Calculated properties

compound; case; functional; Ni–ligand Wiberg bond order (carboxyl O donor); Wiberg bond order from Ni to the ligand's alcohol OH; WBI(Ni–OH₂)
[Ni(C6H6O7)(H2O)3] in water; "octahedral, triplet, ligand bound by 1 alcohol OH and 2 carboxyl O, protonated at carboxyl O and coordinated alcohol O; ligand, in any protonation state: citrate"; ωB97M-V/SMD//B3LYP-D4 with no outer waters; 0.20; 0.15; 0.15